First-principles data

[r²SCAN] near-interface Si dangling bond with one Ge and two Si back-bonds at SiO2-covered Si0.5Ge0.5(001) strained to Si, 0.8 Å into the Si0.5Ge0.5 from interface 2, total charge +1, reaction: Si-H + H in a bond of the channel → bare Si + H2 (remark: one path at one site in one model; the same calculation in HSE06 missed its lab check): transition state energy (E_TS) with respect to the isolated neutral DB, gaseous H2 and a hole at the Si0.5Ge0.5 valence band edge = 1.13 eV, E_FS relative to isolated DB⁰ + H2(g) + h⁺ at the Si0.5Ge0.5 VBM = 0.71 eV